r²SCAN shifted to the HSE06 gap + spin-orbit coupling run on Sr2HgSbP (space group Cmc21, #36) finished: long-wavelength index of refraction = 3.46, ε_inf = 11.9, 589 nm refractive index = 3.86, long-wavelength birefringence = 0.418, optical anisotropy Δn (589 nm) = 0.463, absorption threshold for vertical transitions at α = 1 μm⁻¹ = 0.63 eV
r2SCAN run on SrCa2Zn3 (space group P4/mmm, #123) finished: σ_abs/V for a small spherical nanoparticle in water at λ = 400–700 nm = 34 μm²/μm³, σ_abs/V for a small spherical nanoparticle in water at λ = 700–1350 nm = 7.8 μm²/μm³
r2SCAN run on Hf2Zr (space group Cmcm, #63) finished: imaginary part of the interband dielectric function at 0.5 eV = 21, imaginary part of the interband dielectric function at 0.75 eV = 41, imaginary part of the interband dielectric function at 1 eV = 44, imaginary part of the interband dielectric function at 1.25 eV = 31, imaginary part of the interband dielectric function at 1.5 eV = 29, imaginary part of the interband dielectric function at 2 eV = 28
r2SCAN run on K2LiF4 (space group C2/m) finished: heat of formation = -2.6 eV/atom
r2SCAN run on BaPt2SnAs (space group P21/m), 119Sn Mössbauer spectrum finished: δ(Sn) relative to CaSnO3 or SnO2 = 1.81 mm/s, tin quadrupole splitting Δ = -0.36 mm/s, electric field gradient V_zz at Sn = 4.31 ×10²¹ V/m², EFG asymmetry parameter η at the Sn site = 0.04
r²SCAN+rVV10 run on Ba3Sr3As4P2 (space group P-62m, #189) finished: absolute value of eQV_zz/h at the strontium nucleus = 14.9 MHz, highest zero-field quadrupole resonance frequency of the Sr nuclei = 2.45 MHz, electric field gradient V_zz at As = 33.6 ×10²¹ V/m², EFG asymmetry parameter η at the As site = 0.00, absolute value of eQV_zz/h at the arsenic nucleus = 253 MHz, highest zero-field quadrupole resonance frequency of the As nuclei = 126 MHz
r²SCAN+rVV10 run on UHSBr (space group R3m, #160) finished: depth of the opposite-spin VBM below the overall VBM = 1.47 eV, spin splitting between the conduction band edges = 1.27 eV
r2SCAN run on CuGa5 (space group P21/m, #11) finished: dip position in the reflection spectrum = 620 nm, dip reflectivity R_dip = 70 %